Q: What does r²SCAN+rVV10 give for an unsupported (201) nanosheet comprising 8 cationic layers of antipolar Pbca-Hf0.5Zr0.5O2 (indexed on a 10.0 × 5.2 × 5.1 Å cell, Hf and Zr in alternate planes, with 3 H2O taken up on each face per 75 Å² cell) (remark: not checked against measurements; sensitive to the arrangement of H)?
A: The effective coordination number in cation layer 7 (counted from the face with the higher vacuum level) is 6.8 and the effective coordination number in cation layer 8 (counted from the face with the higher vacuum level) is 5.7.